Computed values

Crystal  Space group  Theory  Result
orthorhombic samarium metaphosphate  C2221  r2SCAN  effective mass of electrons along the crystallographic c axis 0.51 mₑ; m_e* along a 0.56 mₑ; electron effective mass m_e* along the b direction 0.59 mₑ
orthorhombic calcium phosphide (Ca3P4)  Fdd2  r2SCAN  effective mass of electrons along the crystallographic c axis 0.49 mₑ; electron effective mass m_e* along the b direction 0.49 mₑ; m_e* along a 1.5 mₑ
Li2BeSiO4  C2221  r2SCAN  electron effective mass m_e* along the b direction 0.58 mₑ; effective mass of electrons along the crystallographic c axis 0.58 mₑ; m_e* along a 0.59 mₑ
triclinic C32H24N6O2  P-1  r²SCAN+rVV10  m_e* (11° from [100]) 3.0 mₑ; m_e* (10° from c*) 4.0 mₑ; electron effective mass m* along a direction tilted 3° from the reciprocal axis b* 19 mₑ
trigonal EuPdSbO6  P-31c  r2SCAN  electron eff. mass (ab plane) 21 mₑ; effective mass of electrons along the crystallographic c axis 16 mₑ
monoclinic strontium aluminum arsenide (SrAl2As2)  P2/m  r2SCAN  electron effective mass m_e* along the b direction 0.14 mₑ; m_n* at 17° to the bc-plane normal 0.86 mₑ; electron effective mass along a direction 17° from [001] 1.3 mₑ
triclinic C25H28O4  P1  r²SCAN+rVV10  m_e* (2° from [100]) 4.3 mₑ; effective mass m_n* for electrons 10° away from [01−1] 46 mₑ
C2H8N8O6Sr  C2/c  r²SCAN+rVV10  m_n* at 8° to the bc-plane normal 17 mₑ; electron effective mass m_e* along the b direction 21 mₑ; electron effective mass along a direction 8° from [001] 40 mₑ
orthorhombic barium tin arsenide (Ba5Sn2As6)  Pbam  r²SCAN+rVV10  effective mass of electrons along the crystallographic c axis 0.13 mₑ; electron effective mass m_e* along the b direction 0.25 mₑ; m_e* along a 0.33 mₑ
rhombohedral barium cobalt scandium oxide (Ba3CoScO6)  R-3c  r²SCAN+U  electron eff. mass (ab plane) 7.7 mₑ; effective mass of electrons along the crystallographic c axis 3.8 mₑ
SbOF3  P212121  r2SCAN  effective mass of electrons along the crystallographic c axis 0.47 mₑ; m_e* along a 0.58 mₑ; electron effective mass m_e* along the b direction 0.62 mₑ
SrCr3(P2O7)2  P21/c  r²SCAN+U  electron effective mass along a direction 5° from [001] 13 mₑ